{"formula": "cobalt nickel indium antimonide (CoNi2InSb)", "sg": "#187", "case": "V_Sb^{0} defect, 30-atom supercell", "xc": "PBEsol+SOC", "DOS within ~0.4 eV of E_F [states/eV per atom]": 0.925, "net magnetic moment of the simulation cell (spin only) [μ_B]": 5.067, "largest atomic spin magnetic moment [μ_B]": 1.670, "maximum absolute site-resolved orbital moment m_orb [μ_B]": 0.099}
{"formula": "Mg3WPt12 intermetallic", "sg": "#123", "case": "V_Pt^{0} defect (site 2 of 5), 32-atom supercell", "xc": "MS-PBEl", "DOS within ~0.4 eV of E_F [states/eV per atom]": 0.649}